First-principles data

Ag₃Cu₇ (110) (No. 99), 7.7 Å thin film
functional: r2SCAN meta-GGA
work function: 4.43 eV